Simulation summary

Si(CH3)(OH)2–OSiH3 + HF2⁻(aq) (Si–O cleavage, low-k SiCOH cluster model) (4 further explicit waters, etchant at 1 mol/L, associative path) was studied in PBE0-D3(BJ)/SMD//B3LYP-D4 (remark: this method missed its lab check), where its Gibbs energy of the reactant complex relative to the separated reactants (25 °C) equals 6.5 kJ/mol, its Gibbs energy of the first transition state relative to the separated reactants (Si-F forms, 25 °C) equals 54.0 kJ/mol, its Gibbs energy of the intermediate relative to the separated reactants (adduct, 25 °C) equals 49.7 kJ/mol, its Gibbs energy of the second transition state relative to the separated reactants (Si-O breaks and H transfer, 25 °C) equals 56.7 kJ/mol and its Gibbs energy of the product complex relative to the separated reactants (25 °C) equals 12.2 kJ/mol.

the aqueous cleavage of the Sc-O bond of ScCl2(H2O)-OSc(OH)2(H2O) (a cluster model of Sc2O3) by HCl (3 further explicit waters, etchant at 1 mol/L, its parts already together, a path on which the metal first binds the new group) was studied in ωB97M-V/C-PCM//B3LYP-D4 (remark: this method missed its lab check; includes the metal's uptake of water; the metal may hold too few waters; forms with a further bridge, which can be much lower, were left out), where its Gibbs energy of the reactant complex relative to the separated reactants (25 °C) equals -157.4 kJ/mol, its Gibbs energy of the first transition state relative to the separated reactants (Sc-Cl forms, 25 °C) equals -145.9 kJ/mol, its Gibbs energy of the intermediate relative to the separated reactants (with the bond whole and a new group other than water on the metal, 25 °C) equals -198.2 kJ/mol, its Gibbs energy of the second transition state relative to the separated reactants (Sc-O breaks, 25 °C) equals -127.0 kJ/mol and its Gibbs energy of the product complex relative to the separated reactants (25 °C) equals -156.3 kJ/mol.

Within PBE0-D3(BJ)/SMD//B3LYP-D4, the reaction of Si(NHSiH3)(NH2)2-NH2 (Si3N4 cluster model) with two HF in water to break the Si–N bond (3 further explicit waters, etchant at 1 mol/L, its parts already together, associative path) (remark: this method missed its lab check) is found to have a Gibbs energy of the reactant complex relative to the separated reactants (25 °C) of -19.1 kJ/mol, a Gibbs energy of the first transition state relative to the separated reactants (Si-F forms, 25 °C) of 2.8 kJ/mol, a Gibbs energy of the first intermediate relative to the separated reactants (adduct, 25 °C) of -52.3 kJ/mol, a Gibbs energy of the second intermediate relative to the separated reactants (adduct, 25 °C) of -52.5 kJ/mol, a Gibbs energy of the second transition state relative to the separated reactants (2 H transfers, 25 °C) of -49.5 kJ/mol and a Gibbs energy of the third intermediate relative to the separated reactants (adduct, 25 °C) of -76.2 kJ/mol.

Within LC-ωPBE-D3(BJ)/SMD//B3LYP-D4, aqueous-phase HF2⁻ attack cleaving the Ti–N linkage of the Ti(OH)3-NH2 cluster representing an oxidized titanium nitride surface (3 further explicit waters, etchant at 1 mol/L, a path on which the metal first binds the new group) (remark: this method missed its lab check; includes the metal's uptake of water; the metal may hold too few waters) is found to have a Gibbs energy of the reactant complex relative to the separated reactants (25 °C) of -5.8 kJ/mol, a Gibbs energy of the first intermediate relative to the separated reactants (with the bond whole and a new group other than water on the metal, 25 °C) of -34.3 kJ/mol and a Gibbs energy of the second transition state relative to the separated reactants (Ti-F forms, 25 °C) of -20.4 kJ/mol.

Within LC-ωPBE-D3(BJ)/SMD//B3LYP-D4, the oxidative attack of H2O2 on the Si–Si bond of SiH2(SiH3)–SiH3 (a cluster representing silicon) in water (2 further explicit waters, etchant at 1 mol/L, multistep oxidation) (remark: this method missed its lab check) is found to have a Gibbs energy of the reactant complex relative to the separated reactants (25 °C) of 24.6 kJ/mol, a Gibbs energy of the first transition state relative to the separated reactants (Si-O forms, 25 °C) of 124.3 kJ/mol, a Gibbs energy of the intermediate relative to the separated reactants (with the bond whole, 25 °C) of 116.5 kJ/mol, a Gibbs energy of the second transition state relative to the separated reactants (Si-O forms, Si-Si breaks and O-O breaks, 25 °C) of 130.7 kJ/mol and a Gibbs energy of the product complex relative to the separated reactants (25 °C) of -457.6 kJ/mol.

the aqueous cleavage of the Si-H bond of Si-H at a corner of a ten-atom cage cut from silicon and capped with H, as on a (111) face (a cluster model of silicon) by F⁻ with NH4⁺ (3 further explicit waters, etchant at 1 mol/L, its parts already together, associative path) was studied in ωB97M-V/SMD//B3LYP-D4 (remark: this method missed its lab check), where its Gibbs energy of the reactant complex relative to the separated reactants (25 °C) equals 29.4 kJ/mol, its Gibbs energy of the intermediate relative to the separated reactants (adduct, 25 °C) equals 55.4 kJ/mol, its Gibbs energy of the second transition state relative to the separated reactants (Si-H breaks and H transfer, 25 °C) equals 134.2 kJ/mol and its Gibbs energy of the product complex relative to the separated reactants (25 °C) equals -5.1 kJ/mol.

the acidic hydrolysis of the Si-Si bond of SiHF2-SiH3 (Si cluster model) by H3O⁺(aq) (3 further explicit waters, etchant at 1 mol/L, associative path) was studied in ωB97M-V/C-PCM//B3LYP-D4 (remark: this method missed its lab check; probably too high, as the hydronium must stay beside the bond), where its Gibbs energy of the reactant complex relative to the separated reactants (25 °C) equals 40.2 kJ/mol, its Gibbs energy of the first transition state relative to the separated reactants (Si-O forms and H transfer, 25 °C) equals 127.6 kJ/mol, its Gibbs energy of the intermediate relative to the separated reactants (adduct, 25 °C) equals 95.7 kJ/mol, its Gibbs energy of the second transition state relative to the separated reactants (Si-Si breaks and H transfer, 25 °C) equals 182.1 kJ/mol and its Gibbs energy of the product complex relative to the separated reactants (25 °C) equals -65.4 kJ/mol.

Within ωB97M-V/C-PCM//B3LYP-D4, the reaction of H3PO4 with Al(OH)2(H2O)–AsH2 (model compound for AlAs) that cleaves the Al–As linkage in aqueous solution (3 further explicit waters, etchant at 1 mol/L, a path on which the metal first binds the new group) (remark: this method missed its lab check; includes the metal's uptake of water; the metal may hold too few waters) is found to have a Gibbs energy of the reactant complex relative to the separated reactants (25 °C) of -17.5 kJ/mol, a Gibbs energy of the first transition state relative to the separated reactants (Al-O forms, 25 °C) of 16.6 kJ/mol, a Gibbs energy of the first intermediate relative to the separated reactants (with the bond whole and a new group other than water on the metal, 25 °C) of 15.4 kJ/mol, a Gibbs energy of the second transition state relative to the separated reactants (2 H transfers, 25 °C) of 5.8 kJ/mol, a Gibbs energy of the second intermediate relative to the separated reactants (with the bond whole and a new group other than water on the metal, 25 °C) of -50.2 kJ/mol and a Gibbs energy of the third transition state relative to the separated reactants (H transfer, 25 °C) of 6.2 kJ/mol.

Within r2SCAN-D4/SMD//B3LYP-D4, the attack of aqueous HF2⁻, accompanied by NH4⁺, that breaks the Ge–Ge bond of the Ge cluster model GeH(GeH3)2-GeH3 (3 further explicit waters, etchant at 1 mol/L, its parts already together, direct path with no adduct) (remark: this method missed its lab check) is found to have a Gibbs energy of the reactant complex relative to the separated reactants (25 °C) of 24.7 kJ/mol, a Gibbs energy of the intermediate relative to the separated reactants (with the bond broken and a new group on the center, 25 °C) of 145.9 kJ/mol and a Gibbs energy of the product complex relative to the separated reactants (25 °C) of 49.3 kJ/mol.

the aqueous cleavage of the Si-N bond of Si(CH3)(NH2)2-NHSiH3 (a cluster model of SiCN) by F⁻ with NH4⁺ (3 further explicit waters, etchant at 1 mol/L, its parts already together, associative path) was studied in LC-ωPBE-D3(BJ)/SMD//B3LYP-D4 (remark: this method missed its lab check), where its Gibbs energy of the reactant complex relative to the separated reactants (25 °C) equals 16.7 kJ/mol, its Gibbs energy of the first transition state relative to the separated reactants (Si-F forms, 25 °C) equals 43.1 kJ/mol, its Gibbs energy of the first intermediate relative to the separated reactants (adduct, 25 °C) equals -4.8 kJ/mol, its Gibbs energy of the second intermediate relative to the separated reactants (adduct, 25 °C) equals 58.0 kJ/mol, its Gibbs energy of the third transition state relative to the separated reactants (H transfer, 25 °C) equals 53.9 kJ/mol and its Gibbs energy of the third intermediate relative to the separated reactants (adduct, 25 °C) equals 32.0 kJ/mol.

aqueous-phase Ge–H bond breaking by the NH2O⁻ ion in GeH(GeH3)2-H (a molecular model of germanium) (3 further explicit waters, etchant at 1 mol/L, associative path) was studied in ωB97M-V/C-PCM//B3LYP-D4 (remark: this method missed its lab check), where its Gibbs energy of the reactant complex relative to the separated reactants (25 °C) equals 38.6 kJ/mol, its Gibbs energy of the intermediate relative to the separated reactants (adduct, 25 °C) equals 61.1 kJ/mol, its Gibbs energy of the second transition state relative to the separated reactants (Ge-H breaks and 2 H transfers, 25 °C) equals 114.8 kJ/mol and its Gibbs energy of the product complex relative to the separated reactants (25 °C) equals 22.4 kJ/mol.

the aqueous cleavage of the Si-H bond of SiH2(NH2)-H (a cluster model of hydrogen-rich nitride or polysilazane) by HF (3 further explicit waters, etchant at 1 mol/L, associative path) was studied in LC-ωPBE-D3(BJ)/SMD//B3LYP-D4 (remark: this method missed its lab check), where its Gibbs energy of the reactant complex relative to the separated reactants (25 °C) equals 5.9 kJ/mol, its Gibbs energy of the first transition state relative to the separated reactants (Si-F forms, 25 °C) equals 21.8 kJ/mol, its Gibbs energy of the first intermediate relative to the separated reactants (adduct, 25 °C) equals -46.8 kJ/mol, its Gibbs energy of the second transition state relative to the separated reactants (Si-O forms, 25 °C) equals 5.0 kJ/mol, its Gibbs energy of the second intermediate relative to the separated reactants (adduct, 25 °C) equals 2.1 kJ/mol and its Gibbs energy of the third transition state relative to the separated reactants (Si-H breaks and 3 H transfers, 25 °C) equals 53.2 kJ/mol.

Within ωB97M-V/SMD//B3LYP-D4, the aqueous cleavage of the Ge-Ge bond of GeH(OH)2-GeH3 (a cluster model of germanium) by water (helped by NH3) (3 further explicit waters, etchant at 1 mol/L, associative path) (remark: this method missed its lab check) is found to have a Gibbs energy of the reactant complex relative to the separated reactants (25 °C) of 21.0 kJ/mol, a Gibbs energy of the first intermediate relative to the separated reactants (adduct, 25 °C) of 55.9 kJ/mol, a Gibbs energy of the second transition state relative to the separated reactants (Ge-Ge breaks, 25 °C) of 99.1 kJ/mol, a Gibbs energy of the second intermediate relative to the separated reactants (with the bond broken and a new group on the center, 25 °C) of 89.3 kJ/mol, a Gibbs energy of the third transition state relative to the separated reactants (H transfer, 25 °C) of 107.7 kJ/mol and a Gibbs energy of the product complex relative to the separated reactants (25 °C) of 11.4 kJ/mol.

the aqueous oxidation of the Si-Si bond of SiH(OSiH3)(SiH3)-SiH3 (a cluster model of silicon's native oxide) by H2O2 with F⁻ (3 further explicit waters, etchant at 1 mol/L, its parts already together, multistep oxidation) was studied in ωB97M-V/SMD//B3LYP-D4 (remark: this method missed its lab check), where its Gibbs energy of the reactant complex relative to the separated reactants (25 °C) equals 19.1 kJ/mol, its Gibbs energy of the first transition state relative to the separated reactants (Si-O forms and H transfer, 25 °C) equals 40.9 kJ/mol, its Gibbs energy of the intermediate relative to the separated reactants (adduct, 25 °C) equals 40.5 kJ/mol, its Gibbs energy of the second transition state relative to the separated reactants (Si-O forms, Si-Si breaks, O-O breaks and H transfer, 25 °C) equals 76.9 kJ/mol and its Gibbs energy of the product complex relative to the separated reactants (25 °C) equals -516.0 kJ/mol.

HO2⁻-mediated Si–H bond oxidation of the Si model cluster SiH(SiH3)(OH)–H in water (3 further explicit waters, etchant at 1 mol/L, multistep oxidation) was studied in ωB97M-V/C-PCM//B3LYP-D4 (remark: this method missed its lab check), where its Gibbs energy of the reactant complex relative to the separated reactants (25 °C) equals -15.6 kJ/mol, its Gibbs energy of the first transition state relative to the separated reactants (Si-O forms, 25 °C) equals 11.5 kJ/mol, its Gibbs energy of the intermediate relative to the separated reactants (adduct, 25 °C) equals -12.3 kJ/mol and its Gibbs energy of the product complex relative to the separated reactants (25 °C) equals -443.6 kJ/mol.

Within PBE0-D3(BJ)/SMD//B3LYP-D4, the aqueous cleavage of the Ge-F bond of Ge(OH)3-F by F⁻ (3 further explicit waters, etchant at 1 mol/L, associative path) (remark: this method missed its lab check) is found to have a Gibbs energy of the reactant complex relative to the separated reactants (25 °C) of 2.6 kJ/mol, a Gibbs energy of the first transition state relative to the separated reactants (Ge-F forms, 25 °C) of 19.9 kJ/mol, a Gibbs energy of the intermediate relative to the separated reactants (adduct, 25 °C) of -13.4 kJ/mol, a Gibbs energy of the second transition state relative to the separated reactants (Ge-F breaks, 25 °C) of 16.6 kJ/mol and a Gibbs energy of the product complex relative to the separated reactants (25 °C) of 3.5 kJ/mol.